Simulation summary

Formula; Case; Functional; Remark; Result
gas-phase ligand exchange between PtF₆ and SiH₂I₂ to form PtF₅I and SiH₂FI; -; PBE0-D3(BJ)//ωB97X-D3(BJ); "not checked against measurements; strong spin-orbit coupling is left out"; enthalpy change from reactants to products at 298 K -230.3 kJ/mol
gas-phase reaction Ru(tmm)(CO)2 + C6H5OH → RuH(OC6H5)(tmm)(CO)2; "second reactant: a molecular model of a phenolic hydroxyl; surface modeled: an oxidised carbon mask, or a resist; tmm: trimethylenemethane"; ωB97M-V//ωB97X-D3(BJ); "not checked against measurements; a species has a lower, rearranged form; a species is a high-lying triplet, not what would really form"; "enthalpy change from reactants to products at 298 K 140.8 kJ/mol; ΔGr at 1 bar and 100 °C 198.2 kJ/mol; ΔGr at 1 bar and 200 °C 214.5 kJ/mol; ΔGr at 1 bar and 300 °C 230.6 kJ/mol; ΔGr at 1 bar and 400 °C 246.6 kJ/mol"
the gas-phase protolysis MoO2Cl2 + CH3CH2OH → MoO2(CH3CH2O)Cl + HCl; -; PW6B95-D3(BJ)//ωB97X-D3(BJ); the same calculation in ωB97M-V missed its lab check on transition metals' reaction enthalpies; enthalpy change from reactants to products at 298 K 1.4 kJ/mol
gas-phase ligand exchange AlH(CH3)2 + Al(N(CH3)2)3 → Al(N(CH3)2)(CH3)2 + AlH(N(CH3)2)2; -; PW6B95-D3(BJ)//ωB97X-D3(BJ); not checked against measurements; enthalpy change from reactants to products at 298 K -19.6 kJ/mol
the gas-phase oxidative addition WCp2 + GeH4 → WH(GeH3)Cp2; -; PBE0-D3(BJ)//ωB97X-D3(BJ); "the same calculation in ωB97M-V missed its lab check on transition metals' reaction enthalpies; strong spin-orbit coupling is left out"; enthalpy change from reactants to products at 298 K -200.7 kJ/mol
protonolysis reaction AlF₃ + (CH₃)₃CNH₂ → Al((CH₃)₃CNH)F₂ + HF in the gas phase; -; CCSD(T)//ωB97X-D3(BJ); -; enthalpy change from reactants to products at 298 K 79.6 kJ/mol
the gas-phase ligand exchange Ti(CH3)2Cl2 + Al(CH3)3 → Ti(CH3)3Cl + Al(CH3)2Cl; -; r2SCAN-D4//ωB97X-D3(BJ); not checked against measurements; enthalpy change from reactants to products at 298 K 21.9 kJ/mol
gas-phase ligand exchange between WBr₅ and SiH₂I₂ to form WBr₄I and SiH₂BrI; -; CCSD(T)//ωB97X-D3(BJ); "not checked against measurements; strong spin-orbit coupling is left out"; enthalpy change from reactants to products at 298 K -12.0 kJ/mol
bimolecular gas-phase insertion step SiHCl + Ta(CH₃)₃Cl₂ → Ta(SiHCl₂)(CH₃)₃Cl; -; r2SCAN-D4//ωB97X-D3(BJ); the same calculation in ωB97M-V missed its lab check on transition metals' reaction enthalpies; enthalpy change from reactants to products at 298 K -134.0 kJ/mol
gas-phase conversion of ScCl₂F to ScClF₂ via protonolysis by HF with release of HCl; -; PBE0-D3(BJ)//ωB97X-D3(BJ); the same calculation in ωB97M-V missed its lab check on transition metals' reaction enthalpies; enthalpy change from reactants to products at 298 K -15.0 kJ/mol
the gas-phase abstraction Si(OCH3)4 + O → Si(OCH2)(OCH3)3 + OH; -; ωB97M-V//ωB97X-D3(BJ); -; "enthalpy change from reactants to products at 298 K -25.6 kJ/mol; ΔGr at 1 bar and 100 °C -40.2 kJ/mol; ΔGr at 1 bar and 200 °C -44.7 kJ/mol; ΔGr at 1 bar and 300 °C -49.4 kJ/mol; ΔGr at 1 bar and 400 °C -54.3 kJ/mol"
gas-phase ligand exchange between WO₂Cl₂ and BBr₃ to form WO₂BrCl and BBr₂Cl; -; CCSD(T)//ωB97X-D3(BJ); not checked against measurements; enthalpy change from reactants to products at 298 K -13.2 kJ/mol